First-principles data

| Formula | Symmetry | Functional | Remark | Result |
|---|---|---|---|---|
| AlIn7Sb8 | Pmm2, orthorhombic | PBEsol | doubtful | near-Fermi-level density of states (DOS, window half-width ≈ 0.4 eV) 0.449 states/eV per atom |
| Co6HfSc4Ta | I4/mmm, tetragonal | PBEsol | - | near-Fermi-level density of states (DOS, window half-width ≈ 0.4 eV) 0.741 states/eV per atom; electron spin polarization in an energy window around E_F 8.35 %; Voigt–Reuss–Hill shear modulus 61.99 GPa; E_Hill 161.9 GPa; C11 231.8 GPa; C12 106.4 GPa |
| Ge4SSe6Te | P3m1, trigonal | HSE06+D3(BJ) | - | near-Fermi-level density of states (DOS, window half-width ≈ 0.4 eV) 0.180 states/eV per atom |
| PtTi | R-3m, rhombohedral | LDA (VWN) | - | near-Fermi-level density of states (DOS, window half-width ≈ 0.4 eV) 1.247 states/eV per atom |